Q: What does r2SCAN give for Ga2InMg3Gd3 (No. 189)?
A: The net magnetic moment μ is 0.0 μ_B/atom.

Task: estimate the r2SCAN result for BaCo2P2 (I4/mmm).
Answer: absorption cross section per particle volume (C_abs/V) for a small sphere immersed in water, 400 to 700 nm 22 μm²/μm³ and absorption cross section per particle volume (C_abs/V) for a small sphere immersed in water, 700 to 1350 nm 11 μm²/μm³

Q: What does r²SCAN+rVV10 give for C17H9ClN2O2 (No. 2)?
A: The energy separation between the two highest valence bands is 0.01 eV.

Task: estimate the r2SCAN result for Pt2BaSb2 (No. 11).
Answer: ΔH_f -0.9 eV/atom

Q: What does r2SCAN give for AlIr2Sc (No. 123)?
A: The distance between the nearest iridium and aluminum atoms is 2.69 Å and the distance between the nearest scandium and iridium atoms is 2.69 Å.

Task: estimate the r2SCAN result for In3Pd4Sc (No. 139).
Answer: ΔH_f -0.7 eV/atom

Task: estimate the r2SCAN result for OsNdSi3 (No. 107).
Answer: bare plasma frequency ω_pl 4.27 eV, root-mean-square Fermi velocity 5.94 ×10⁵ m/s, ρ_0λ product 17.4 ×10⁻¹⁶ Ω m², minimum plasma frequency 3.85 eV, largest principal plasma frequency 4.99 eV and ρλ product along the best axis 12.4 ×10⁻¹⁶ Ω m²

Q: What does r²SCAN+rVV10 give for Mo3VSe8 (No. 187)?
A: The bulk modulus B_0 is 48 GPa.